Q: What does r2SCAN+U give for rhombohedral Ba3Fe3O6(BO3)2 in R-3m, no. 166?
A: The D_calc is 5.00 g/cm3, the energy relative to competing phases is 155 meV/atom and the DOS at the Fermi level is 0.13 per eV per atom.

Q: What does r2SCAN give for hexagonal BaMg7Cd2 in P6/mmm, no. 191?
A: The atomic volume is 25.5 Å³ per atom.

Q: What does r2SCAN+D4 give for C4O4N2SBr2 in C2/c?
A: The magnetic moment per atom is 0.00 μ_B/atom.

Q: What does r2SCAN+rVV10 give for monoclinic Cs6PtSeI2 in P21/m, no. 11?
A: The magnetic moment per atom is 0.00 μ_B/atom.

Task: estimate the r2SCAN result for hexagonal Ca2MgIr3 in P63/mmc, no. 194.
Answer: D_calc 10.19 g/cm3, E_coh per atom 4.99 eV per atom and DOS at the Fermi level 0.903 per eV per atom

Task: estimate the r2SCAN result for tetragonal LiSiBO4 in I-4, no. 82.
Answer: K_0 96 GPa

Q: What does r2SCAN+D3 give for ZrNI in Cmcm?
A: The enthalpy of formation is -1.62 eV per atom.

Task: estimate the G0W0@HSE06 result for rhombohedral BaPtCl6 (barium hexachloroplatinate) in R-3, no. 148.
Answer: smallest direct quasiparticle gap from G0W0 on top of HSE06 4.48 eV and smallest vertical gap relative to the band gap E_g, both from HSE06-based G₀W₀ 0.13 eV

Q: What does r2SCAN+U give for CoRe2O8 in Cm?
A: The atomic volume is 20.8 Å³ per atom.

Q: What does r2SCAN+U give for cubic CsCaCeF6 in F-43m, no. 216?
A: The enthalpy of formation is -3.99 eV per atom.

Q: What does r2SCAN+rVV10 give for monoclinic NaLi2AlF6 in Pc, no. 7?
A: The magnetic moment per atom is 0.00 μ_B/atom.

Task: estimate the r2SCAN+rVV10 result for rhombohedral CuMoCl4 in R-3, no. 148.
Answer: enthalpy of formation -0.98 eV per atom

Q: What does r2SCAN give for orthorhombic LuSbO4 in Cmc21, no. 36?
A: The shear elastic modulus is 80 GPa and the elastic modulus is 202 GPa.

Task: estimate the r2SCAN result for triclinic Pd4BiSb12 in P1, no. 1.
Answer: K_0 69 GPa

Task: estimate the r2SCAN+U result for cubic BaSrBiFeO6 in F-43m, no. 216.
Answer: D_calc 7.08 g/cm3

Task: estimate the r2SCAN+rVV10 result for trigonal Eu2PBr2 in P-3m1, no. 164.
Answer: enthalpy of formation -1.91 eV per atom

Task: estimate the r2SCAN result for α-tungsten diphosphide.
Answer: D_calc 9.26 g/cm3, energy relative to competing phases 21 meV/atom, E_coh per atom 5.30 eV per atom and DOS at the Fermi level 0.25 per eV per atom
As measured, WP2 (C2/m) has a density of 9.3 g/cm³ (α).

Q: What does r2SCAN give for hexagonal Ir2InBi2 in P63/mmc, no. 194?
A: The enthalpy of formation is 0.02 eV per atom.

Q: What does r2SCAN give for cubic VF3 (vanadium(III) fluoride) in Im-3, no. 204?
A: The maximum on-site magnetic moment is 1.55 μ_B, the J_s is 0.45 T and the energetic preference for ferromagnetism over the lowest-lying alternative ordering is 8 meV per magnetic atom.

Q: What does r2SCAN+U give for trigonal NaVWCl6 in P312, no. 149?
A: The magnetic moment per atom is 0.67 μ_B/atom.

Task: estimate the r2SCAN+rVV10 result for tetragonal Tl2ZnSnSe4 in I-42m, no. 121.
Answer: enthalpy of formation -0.57 eV per atom

Q: What does r2SCAN give for KGdSc4S6 in P-3m1?
A: The enthalpy of formation is -2.10 eV per atom.

Task: estimate the r2SCAN+rVV10 result for orthorhombic PH2Cl in Pnma, no. 62.
Answer: magnetic moment per atom 0.00 μ_B/atom

Q: What does PBEsol give for hexagonal LaRh3Si2 in P6/mmm, no. 191?
A: The D_calc is 8.56 g/cm3 and the DOS at the Fermi level is 0.25 per eV per atom.